First-principles data

amorphous mixed oxide of indium, gallium and zinc in the atomic proportions 1:1:2, Ga atom (neighbours O at 1.85, 1.86, 1.87 and 1.92 Å; nearest metal Zn at 2.81 Å; 4.06 Å from the defect) at an O vacancy with one H 4.3 Å away (charge 0; as H on metal; the missing O was bonded to 2 In and 2 Zn; the metals nearest to the vacant site are Zn at 1.9 Å, In at 2.1 Å, Zn at 2.2 Å, Zn at 2.6 Å and Zn at 3.2 Å) by HSE06 on r²SCAN geometries (remark: a learned potential made the glass; it may ionize in a larger cell; this form is never the stable one in HSE06) => net s spin on the atom (in its PAW sphere) 0.006 electrons, net p spin on the atom (in its PAW sphere) 0.005 electrons, net d spin on the atom (in its PAW sphere) 0.001 electrons
amorphous InGaZnO4 of low density (5.53 g/cm³), In atom (neighbours O at 2.09, 2.15, 2.18, 2.20, 2.25 and 2.26 Å; nearest metal Ga at 2.79 Å; 4.91 Å from the defect) at an O vacancy with one H 2.4 Å away (charge 0; as H on metal; the missing O was bonded to 2 In and 1 Zn; the metals nearest to the vacant site are In at 1.9 Å, In at 2.3 Å, Zn at 2.4 Å, In at 3.2 Å and Zn at 3.3 Å) by DFT (r2SCAN) (remark: a learned potential made the glass; this form is never the stable one in HSE06) => net s spin on the atom (in its PAW sphere) 0.003 electrons, net p spin on the atom (in its PAW sphere) 0.000 electrons, net d spin on the atom (in its PAW sphere) 0.001 electrons
amorphous In-Zn mixed oxide with a molar In-to-Zn ratio of 1:2, In atom (neighbours O at 2.16, 2.18, 2.26, 2.29 and 2.59 Å; nearest metal Zn at 2.86 Å; 1.78 Å from the defect) with the most spin in its sphere at an O vacancy with one H 2.4 Å away (charge 0; as H on metal; the missing O was bonded to 2 In and 1 Zn; the metals nearest to the vacant site are In at 1.8 Å, Zn at 1.8 Å, In at 2.4 Å, In at 3.1 Å and Zn at 3.7 Å) by DFT (r2SCAN) (remark: a learned potential made the glass; this form is never the stable one in HSE06) => net s spin on the atom (in its PAW sphere) 0.088 electrons, net p spin on the atom (in its PAW sphere) 0.068 electrons, net d spin on the atom (in its PAW sphere) 0.008 electrons
amorphous Ga-Zn mixed oxide with a molar Ga-to-Zn ratio of 1:5, Zn atom (neighbours O at 1.87, 1.91, 1.95 and 2.31 Å; nearest metal Zn at 2.59 Å; 4.52 Å from the defect) at an O vacancy holding one H (charge 0; as H on metal; the missing O was bonded to 5 Zn; nearest metals Zn at 2.0 Å, Zn at 2.2 Å, Zn at 2.2 Å, Zn at 2.4 Å and Zn at 2.5 Å) by DFT (r2SCAN) (remark: a learned potential made the glass; it may ionize in a larger cell; this form is never the stable one in HSE06) => net s spin on the atom (in its PAW sphere) 0.005 electrons, net p spin on the atom (in its PAW sphere) 0.003 electrons, net d spin on the atom (in its PAW sphere) 0.002 electrons
amorphous Ga-Zn mixed oxide with a molar Ga-to-Zn ratio of 5:1, Ga atom (neighbours O at 1.81, 1.82, 1.87 and 1.88 Å; nearest metal Ga at 3.10 Å; 4.89 Å from the defect) at an O vacancy holding one H (charge 0; as H on metal; the missing O was bonded to 2 Ga and 2 Zn; nearest metals Zn at 1.8 Å, Ga at 1.9 Å, Ga at 2.0 Å, Zn at 2.2 Å and Ga at 3.3 Å) by DFT (r2SCAN) (remark: a learned potential made the glass; it may ionize in a larger cell; this form is never the stable one in HSE06) => net s spin on the atom (in its PAW sphere) 0.009 electrons, net p spin on the atom (in its PAW sphere) 0.006 electrons, net d spin on the atom (in its PAW sphere) 0.001 electrons
amorphous mixed oxide of indium, gallium and zinc in the atomic proportions 1:1:4, Ga atom (neighbours O at 1.82, 1.84 and 1.88 Å; nearest metal Zn at 2.64 Å; 2.6 Å from the defect) with the most spin in its sphere at an O vacancy holding one H (charge 0; as H on metal; the missing O was bonded to 2 Ga and 2 Zn; nearest metals Ga at 1.8 Å, Zn at 1.8 Å, Zn at 2.5 Å, Ga at 2.6 Å and Zn at 3.3 Å) by HSE06 on r²SCAN geometries (remark: a learned potential made the glass; it may ionize in a larger cell; this form is never the stable one in HSE06) => net s spin on the atom (in its PAW sphere) 0.080 electrons, net p spin on the atom (in its PAW sphere) 0.096 electrons, net d spin on the atom (in its PAW sphere) 0.018 electrons
amorphous mixed oxide of indium, gallium and zinc in the atomic proportions 1:2:1, Zn atom (neighbours O at 1.87, 1.93 and 1.93 Å; nearest metal Ga at 3.13 Å; 2.02 Å from the defect) at an O vacancy with two H 2.4 and 2.7 Å away (charge +1; as H2; the missing O was bonded to 1 In, 1 Ga and 1 Zn; the metals nearest to the vacant site are Ga at 2.0 Å, Zn at 2.0 Å, In at 2.9 Å, Ga at 3.1 Å and Ga at 3.2 Å) by DFT (r2SCAN) (remark: a learned potential made the glass; this form is never the stable one in HSE06) => net s spin on the atom (in its PAW sphere) 0.018 electrons, net p spin on the atom (in its PAW sphere) 0.027 electrons, net d spin on the atom (in its PAW sphere) 0.012 electrons
amorphous mixed oxide of indium, gallium and zinc in the atomic proportions 1:3:6, Zn atom (neighbours O at 1.93, 1.98 and 2.04 Å; nearest metal Zn at 2.80 Å; 1.58 Å from the defect) at an O vacancy with one H 2.4 Å away (charge 0; as H on metal; the missing O was bonded to 1 Ga and 2 Zn; the metals nearest to the vacant site are Zn at 1.6 Å, Ga at 1.8 Å, Ga at 2.7 Å, Zn at 2.9 Å and Zn at 3.4 Å) by LAK on r²SCAN geometries (remark: a learned potential made the glass; this form is never the stable one in HSE06) => net s spin on the atom (in its PAW sphere) 0.070 electrons, net p spin on the atom (in its PAW sphere) 0.061 electrons, net d spin on the atom (in its PAW sphere) -0.002 electrons
amorphous mixed oxide of indium, gallium and zinc in the atomic proportions 5:1:6, O atom (neighbours Zn at 1.97 Å (which has 5 O), In at 2.20 Å (6 O), In at 2.27 Å (4 O), In at 2.28 Å (5 O); 3.11 Å from the defect) at an O vacancy holding one H (charge 0; as H on metal; the missing O was bonded to 2 In and 2 Zn; nearest metals Zn at 1.9 Å, In at 2.0 Å, In at 2.0 Å, Zn at 2.3 Å and Zn at 3.1 Å) by DFT (r2SCAN) (remark: a learned potential made the glass; it may ionize in a larger cell; this form is never the stable one in HSE06) => net s spin on the atom (in its PAW sphere) 0.009 electrons, net p spin on the atom (in its PAW sphere) 0.089 electrons
amorphous mixed oxide of indium, gallium and zinc in the atomic proportions 2:1:2, In atom (neighbours O at 2.05, 2.08, 2.18 and 2.24 Å; H at 2.23 Å; nearest metal In at 3.13 Å; 1.89 Å from the defect) at an O vacancy with one H 3.6 Å away (charge 0; as H on metal; the missing O was bonded to 1 In, 1 Ga and 1 Zn; the metals nearest to the vacant site are In at 1.9 Å, In at 2.0 Å, In at 2.1 Å, In at 3.3 Å and In at 3.8 Å) by LAK on r²SCAN geometries (remark: a learned potential made the glass; this form is never the stable one in HSE06) => net s spin on the atom (in its PAW sphere) 0.024 electrons, net p spin on the atom (in its PAW sphere) 0.045 electrons, net d spin on the atom (in its PAW sphere) 0.018 electrons
amorphous mixed oxide of indium, gallium and zinc in the atomic proportions 1:4:1, Ga atom (neighbours O at 1.83, 1.85, 1.89 and 1.94 Å; nearest metal Ga at 3.13 Å; 4.45 Å from the defect) at an O vacancy (charge +1; the missing O was bonded to 2 Ga and 1 Zn; nearest metals Ga at 1.7 Å, Ga at 2.5 Å, Zn at 2.6 Å, Ga at 2.9 Å and Ga at 3.5 Å) by HSE06 on r²SCAN geometries (remark: a learned potential made the glass; it may ionize in a larger cell; this form is never the stable one in HSE06) => net s spin on the atom (in its PAW sphere) 0.008 electrons, net p spin on the atom (in its PAW sphere) 0.006 electrons, net d spin on the atom (in its PAW sphere) 0.001 electrons
amorphous In-Ga mixed oxide with a molar In-to-Ga ratio of 1:1, O atom (neighbours Ga at 1.83 Å (which has 4 O), Ga at 1.86 Å (3 O), Ga at 2.07 Å (5 O); 3.28 Å from the defect) at an O vacancy holding one H (charge 0; as H on metal; the missing O was bonded to 2 In and 1 Ga; nearest metals Ga at 2.0 Å, In at 2.0 Å, In at 2.1 Å, In at 3.7 Å and Ga at 3.7 Å) by DFT (r2SCAN) (remark: a learned potential made the glass; it may ionize in a larger cell; this form is never the stable one in HSE06) => net s spin on the atom (in its PAW sphere) 0.010 electrons, net p spin on the atom (in its PAW sphere) 0.050 electrons
amorphous Ga-Zn mixed oxide with a molar Ga-to-Zn ratio of 1:2, Ga atom (neighbours O at 1.89, 1.91, 1.95, 1.98 and 1.99 Å; nearest metal Zn at 2.76 Å; 4.26 Å from the defect) at an O vacancy holding one H (charge 0; as H on metal; the missing O was bonded to 1 Ga and 3 Zn; nearest metals Ga at 2.0 Å, Zn at 2.0 Å, Zn at 2.3 Å, Zn at 2.4 Å and Ga at 3.6 Å) by LAK on r²SCAN geometries (remark: a learned potential made the glass; this form is never the stable one in HSE06) => net s spin on the atom (in its PAW sphere) 0.002 electrons, net p spin on the atom (in its PAW sphere) 0.001 electrons, net d spin on the atom (in its PAW sphere) 0.001 electrons
amorphous In-Zn oxide (In:Zn = 2:1), H atom (neighbours Zn at 1.61 Å (which has 3 O), Zn at 1.66 Å (3 O); nearest O at 2.54 and 2.55 Å) at an O vacancy holding one H (charge 0; as H on metal; the missing O was bonded to 2 In and 2 Zn; nearest metals Zn at 1.8 Å, Zn at 2.1 Å, In at 2.5 Å, In at 2.8 Å and In at 3.1 Å) by LAK on r²SCAN geometries (remark: a learned potential made the glass; it may ionize in a larger cell; this form is never the stable one in HSE06) => net s spin on the atom (in its PAW sphere) 0.009 electrons
amorphous In-Ga-Zn oxide (In:Ga:Zn = 10:1:1), In atom (neighbours O at 2.02, 2.10, 2.11, 2.12 and 2.33 Å; nearest metal In at 3.09 Å; 4.46 Å from the defect) at an O vacancy (charge +1; the missing O was bonded to 3 In; nearest metals In at 2.2 Å, In at 2.3 Å, In at 2.8 Å, Zn at 3.6 Å and In at 3.7 Å) by HSE06 on r²SCAN geometries (remark: a learned potential made the glass; it may ionize in a larger cell; this form is never the stable one in HSE06) => net s spin on the atom (in its PAW sphere) 0.003 electrons, net p spin on the atom (in its PAW sphere) 0.002 electrons, net d spin on the atom (in its PAW sphere) 0.001 electrons
amorphous mixed oxide of indium, gallium and zinc in the atomic proportions 2:3:1, O atom (neighbours Ga at 1.85 Å (which has 4 O), In at 2.09 Å (5 O), In at 2.21 Å (5 O); 2.16 Å from the defect) at an O vacancy (charge +1; the missing O was bonded to 1 In and 2 Ga; nearest metals Ga at 1.8 Å, In at 2.0 Å, Ga at 2.2 Å, Zn at 3.0 Å and In at 3.2 Å) by DFT (r2SCAN) (remark: a learned potential made the glass; this form is never the stable one in HSE06) => net s spin on the atom (in its PAW sphere) 0.006 electrons, net p spin on the atom (in its PAW sphere) 0.060 electrons